compound & case & theory & remark & result \\
\hline
reaction Al(CH3)I2(a) → Al(CH3)I(a) + I(a) on Al-terminated γ-TiAl(110) & - & harmonic transition-state theory on rev-vdW-DF2 & this method missed its lab check on barriers & log10 of the rate constant of the forward reaction in s⁻¹ at 200 °C 12.1; log10 of the rate constant of the forward reaction in s⁻¹ at 300 °C 12.1; log10 of the rate constant of the forward reaction in s⁻¹ at 400 °C 12.1; log₁₀(k_−1/s⁻¹), reverse step, per site with θ = 1 for each reacting adsorbate, T = 300 °C 11.9; log10 of the fraction of gas-phase collisions with the surface that lead to reaction at 300 °C 0.0 \\
*PH3 → *PH2 + *H over Ru(0001) & - & harmonic transition-state theory on optB88-vdW//rev-vdW-DF2 & the same calculation in rev-vdW-DF2 missed its lab check on barriers; the saddle is mainly another motion than the bond's breaking & log10 of the rate constant of the forward reaction in s⁻¹ at 200 °C 11.1; log10 of the rate constant of the forward reaction in s⁻¹ at 300 °C 11.2; log10 of the rate constant of the forward reaction in s⁻¹ at 400 °C 11.3; log₁₀(k_−1/s⁻¹), reverse step, per site with θ = 1 for each reacting adsorbate, T = 300 °C 2.2; log10 of the fraction of gas-phase collisions with the surface that lead to reaction at 300 °C 0.0 \\
dissociation of MoO(OH)Br2* into MoO2Br2* and H* on Si-terminated hexagonal MoSi2(10-11) & - & harmonic transition-state theory on optB88-vdW//rev-vdW-DF2 & the same calculation in rev-vdW-DF2 missed its lab check on barriers & log10 of the rate constant of the forward reaction in s⁻¹ at 200 °C 6.5; log10 of the rate constant of the forward reaction in s⁻¹ at 300 °C 7.7; log10 of the rate constant of the forward reaction in s⁻¹ at 400 °C 8.4; log₁₀(k_−1/s⁻¹), reverse step, per site with θ = 1 for each reacting adsorbate, T = 300 °C 1.3 \\
dissociation of adsorbed cyclo[CCH2CH2CHCHCH2CH2CH] into cyclo[CCH2CH2CHCHCHCH2CH]* and H* on Rh(211) & - & harmonic transition-state theory on rev-vdW-DF2 & this method missed its lab check on barriers & log10 of the rate constant of the forward reaction in s⁻¹ at 200 °C 9.3; log10 of the rate constant of the forward reaction in s⁻¹ at 300 °C 10.0; log10 of the rate constant of the forward reaction in s⁻¹ at 400 °C 10.4; log₁₀(k_−1/s⁻¹), reverse step, per site with θ = 1 for each reacting adsorbate, T = 300 °C 6.3 \\
C2H2* → 2 CH* on Al/Sc-terminated Al3Sc(111) & - & harmonic transition-state theory on rev-vdW-DF2 & this method missed its lab check on barriers & log10 of the rate constant of the forward reaction in s⁻¹ at 200 °C 2.5; log10 of the rate constant of the forward reaction in s⁻¹ at 300 °C 4.4; log10 of the rate constant of the forward reaction in s⁻¹ at 400 °C 5.7; log₁₀(k_−1/s⁻¹), reverse step, per site with θ = 1 for each reacting adsorbate, T = 300 °C 7.3; log10 of the fraction of gas-phase collisions with the surface that lead to reaction at 300 °C 0.0 \\
*CHCHCHCCH → *CHCCHCHC + *H over Cu(111) & - & harmonic transition-state theory on RPBE//rev-vdW-DF2 & - & log10 of the rate constant of the forward reaction in s⁻¹ at 200 °C 1.8; log10 of the rate constant of the forward reaction in s⁻¹ at 300 °C 3.8; log10 of the rate constant of the forward reaction in s⁻¹ at 400 °C 5.1; log₁₀(k_−1/s⁻¹), reverse step, per site with θ = 1 for each reacting adsorbate, T = 300 °C 7.7 \\
the reaction HI* + Cl* → HCl* + I* on Mo(110) precovered with 8.9 Cl per nm² & 1.12 nm² cell & harmonic transition-state theory on rev-vdW-DF2 & this method missed its lab check on clean surfaces' barriers & log10 of the forward rate constant in site⁻¹ s⁻¹ at 200 °C and unit coverages 3.7; log10 of the forward rate constant in site⁻¹ s⁻¹ at 300 °C and unit coverages 5.1; log10 of the forward rate constant in site⁻¹ s⁻¹ at 400 °C and unit coverages 6.1 \\
SiH4* + Br* reaction yielding SiH3* + HBr* on the Si-terminated (021) face of TiSi2 in the C49 structure (axis convention a < c < b) & - & harmonic transition-state theory on RPBE//rev-vdW-DF2 & DFT didn't follow the whole path & log10 of the forward rate constant in site⁻¹ s⁻¹ at 200 °C and unit coverages 4.8; log10 of the forward rate constant in site⁻¹ s⁻¹ at 300 °C and unit coverages 6.1; log10 of the forward rate constant in site⁻¹ s⁻¹ at 400 °C and unit coverages 7.1; log₁₀(k_−1/s⁻¹), reverse step, per site with θ = 1 for each reacting adsorbate, T = 300 °C 9.1 \\
dissociation of SiClN(C(CH3)(NCH3))(CH3)* into Me-amd* and SiCl* on Si-terminated NiSi2(111) & Me-amd: N,N'-dimethylacetamidinate & harmonic transition-state theory on rev-vdW-DF2 & this method missed its lab check on barriers & log10 of the rate constant of the forward reaction in s⁻¹ at 200 °C 4.0; log10 of the rate constant of the forward reaction in s⁻¹ at 300 °C 5.6; log10 of the rate constant of the forward reaction in s⁻¹ at 400 °C 6.7; log₁₀(k_−1/s⁻¹), reverse step, per site with θ = 1 for each reacting adsorbate, T = 300 °C 6.4 \\
ALD surface step Al(N(CH3)2)F2* → AlF2* + N(CH3)2* on the Al/Co-terminated CoAl(110) slab & - & harmonic transition-state theory on optB88-vdW//rev-vdW-DF2 & the same calculation in rev-vdW-DF2 missed its lab check on barriers & log10 of the rate constant of the forward reaction in s⁻¹ at 200 °C 5.3; log10 of the rate constant of the forward reaction in s⁻¹ at 300 °C 6.6; log10 of the rate constant of the forward reaction in s⁻¹ at 400 °C 7.6; log₁₀(k_−1/s⁻¹), reverse step, per site with θ = 1 for each reacting adsorbate, T = 300 °C 9.0; log10 of the fraction of gas-phase collisions with the surface that lead to reaction at 300 °C 0.0 \\
reaction Ir(cyclo[CCH2CH2CHCHCH2CH2CH])(EtCp)* → Ir(EtCp)* + cyclo[CCH2CH2CHCHCH2CH2CH]* on Si-terminated IrSi(011) (axes b < a < c) & - & harmonic transition-state theory on r²SCAN+rVV10//rev-vdW-DF2 & the same calculation in rev-vdW-DF2 missed its lab check on barriers; the path may rise further; the barrier may be far too high, as the path may not begin at the reactant's lowest pose; only an estimate, as no saddle converged & log10 of the rate constant of the forward reaction in s⁻¹ at 200 °C -3.8; log10 of the rate constant of the forward reaction in s⁻¹ at 300 °C -0.5; log10 of the rate constant of the forward reaction in s⁻¹ at 400 °C 1.8; log₁₀(k_−1/s⁻¹), reverse step, per site with θ = 1 for each reacting adsorbate, T = 300 °C -10.9 \\
CH* → C* + H* on the Si-terminated (10-12) surface of TaSi2 & - & harmonic transition-state theory on rev-vdW-DF2 & this method missed its lab check on barriers; the surface itself rearranges & log10 of the rate constant of the forward reaction in s⁻¹ at 200 °C -0.9; log10 of the rate constant of the forward reaction in s⁻¹ at 300 °C 1.6; log10 of the rate constant of the forward reaction in s⁻¹ at 400 °C 3.4; log₁₀(k_−1/s⁻¹), reverse step, per site with θ = 1 for each reacting adsorbate, T = 300 °C 7.7 \\
the reaction Ir(hfac)* → Ir(CF3C(O)CC(CF3)O)* + H* on Ir(211) & hfac: hexafluoroacetylacetonate & harmonic transition-state theory on optB88-vdW//rev-vdW-DF2 & the same calculation in rev-vdW-DF2 missed its lab check on barriers & log10 of the rate constant of the forward reaction in s⁻¹ at 200 °C 7.3; log10 of the rate constant of the forward reaction in s⁻¹ at 300 °C 8.4; log10 of the rate constant of the forward reaction in s⁻¹ at 400 °C 9.2; log₁₀(k_−1/s⁻¹), reverse step, per site with θ = 1 for each reacting adsorbate, T = 300 °C 5.1 \\
*CHOH → *COH + *H over W(110) & - & harmonic transition-state theory on RPBE//rev-vdW-DF2 & - & log10 of the rate constant of the forward reaction in s⁻¹ at 200 °C 13.0; log10 of the rate constant of the forward reaction in s⁻¹ at 300 °C 13.0; log10 of the rate constant of the forward reaction in s⁻¹ at 400 °C 13.0; log₁₀(k_−1/s⁻¹), reverse step, per site with θ = 1 for each reacting adsorbate, T = 300 °C 3.3 \\
the reaction CH3C(CH2)NC(CH2)N* → CH3CCH2* + CH2C(N)N* on Ni/Si-terminated NiSi(111) & - & harmonic transition-state theory on r²SCAN+rVV10//rev-vdW-DF2 & the same calculation in rev-vdW-DF2 missed its lab check on barriers & log10 of the rate constant of the forward reaction in s⁻¹ at 200 °C 1.0; log10 of the rate constant of the forward reaction in s⁻¹ at 300 °C 3.2; log10 of the rate constant of the forward reaction in s⁻¹ at 400 °C 4.8; log₁₀(k_−1/s⁻¹), reverse step, per site with θ = 1 for each reacting adsorbate, T = 300 °C -5.6 \\
reaction Rh(CH3CH(CH2)CH3)Cl2* → Rh(CH3C(CH2)CH3)Cl2* + H* on Al/Rh-terminated RhAl(110) & - & harmonic transition-state theory on RPBE//rev-vdW-DF2 & the saddle is mainly another motion than the bond's breaking; further bonds break past the saddle & log10 of the rate constant of the forward reaction in s⁻¹ at 200 °C 9.4; log10 of the rate constant of the forward reaction in s⁻¹ at 300 °C 10.0; log10 of the rate constant of the forward reaction in s⁻¹ at 400 °C 10.4; log₁₀(k_−1/s⁻¹), reverse step, per site with θ = 1 for each reacting adsorbate, T = 300 °C 7.4 \\
the reaction Ni(tmeda)(CH3)Cl* → Ni(tmeda)Cl* + CH3* on Al/Ni-terminated NiAl(110) & tmeda: tetramethylethylenediamine & harmonic transition-state theory on optB88-vdW//rev-vdW-DF2 & the same calculation in rev-vdW-DF2 missed its lab check on barriers; a bond is so stretched that an adsorbate may be little more than its pieces; the saddle has no imaginary mode on a rigid slab & log10 of the rate constant of the forward reaction in s⁻¹ at 200 °C 11.8; log10 of the rate constant of the forward reaction in s⁻¹ at 300 °C 12.0; log10 of the rate constant of the forward reaction in s⁻¹ at 400 °C 12.2 \\
the reaction BHCl2* → BHCl* + Cl* on Ni(111) & - & harmonic transition-state theory on r²SCAN+rVV10//rev-vdW-DF2 & the same calculation in rev-vdW-DF2 missed its lab check on barriers & log10 of the rate constant of the forward reaction in s⁻¹ at 200 °C 11.8; log10 of the rate constant of the forward reaction in s⁻¹ at 300 °C 12.0; log10 of the rate constant of the forward reaction in s⁻¹ at 400 °C 12.1; log₁₀(k_−1/s⁻¹), reverse step, per site with θ = 1 for each reacting adsorbate, T = 300 °C 6.1; log10 of the fraction of gas-phase collisions with the surface that lead to reaction at 300 °C 0.0 \\
the reaction COH* → OH* + C* on Al/Ir-terminated IrAl(110) & - & harmonic transition-state theory on RPBE//rev-vdW-DF2 & - & log10 of the rate constant of the forward reaction in s⁻¹ at 200 °C 1.6; log10 of the rate constant of the forward reaction in s⁻¹ at 300 °C 3.6; log10 of the rate constant of the forward reaction in s⁻¹ at 400 °C 4.9; log₁₀(k_−1/s⁻¹), reverse step, per site with θ = 1 for each reacting adsorbate, T = 300 °C 11.0 \\
the reaction CH3NCN* → CH3N* + CN* on Si-terminated CoSi2(111) & - & harmonic transition-state theory on optB88-vdW//rev-vdW-DF2 & the same calculation in rev-vdW-DF2 missed its lab check on barriers & log10 of the rate constant of the forward reaction in s⁻¹ at 200 °C 4.1; log10 of the rate constant of the forward reaction in s⁻¹ at 300 °C 5.5; log10 of the rate constant of the forward reaction in s⁻¹ at 400 °C 6.5; log₁₀(k_−1/s⁻¹), reverse step, per site with θ = 1 for each reacting adsorbate, T = 300 °C 8.1 \\
surface reaction CH2C(ads) → CH2(ads) + C(ads) on Ru/Si-terminated, CsCl-structured RuSi(110) & - & harmonic transition-state theory on r²SCAN+rVV10//rev-vdW-DF2 & the same calculation in rev-vdW-DF2 missed its lab check on barriers & log10 of the rate constant of the forward reaction in s⁻¹ at 200 °C -10.7; log10 of the rate constant of the forward reaction in s⁻¹ at 300 °C -6.5; log10 of the rate constant of the forward reaction in s⁻¹ at 400 °C -3.6; log₁₀(k_−1/s⁻¹), reverse step, per site with θ = 1 for each reacting adsorbate, T = 300 °C 3.0 \\
cleavage of hydrogen from surface-bound SiHOH, with SiOH and H both staying adsorbed, on Mo3Si(110) terminated by silicon & - & harmonic transition-state theory on RPBE//rev-vdW-DF2 & - & log10 of the rate constant of the forward reaction in s⁻¹ at 200 °C 9.6; log10 of the rate constant of the forward reaction in s⁻¹ at 300 °C 10.3; log10 of the rate constant of the forward reaction in s⁻¹ at 400 °C 10.8 \\